First-principles data

When O on As's site next to Si on Ga's site in zinc-blende GaAs (F-43m) (charge +1, spin 1/2, about C1 symmetry, nucleus: Ga with 4 As at 2.45 to 2.47 Å, 4.09 Å from the atom with the most spin) is calculated with DD-PBE0 on HSE06 geometries (remark: this charge is never the stable one), the N↑ − N↓ in the atom's Voronoi cell is 0.021 electrons.
We ran r2SCAN meta-GGA on Cu migration by the vacancy mechanism in RhSi (Pnma) (on Si's site, paired with a vacancy of Si, axes b < a < c) and found that its q_Bader(Cu) at the transition state is 0.02 e, its magnetic moment of Cu at the transition state is 0 Bohr magnetons, its relaxation volume at the saddle point is -1.5 Å³, its shortest Cu-Si interatomic distance at the saddle point is 2.24 Å and its shortest Cu-Rh interatomic distance at the saddle point is 2.46 Å.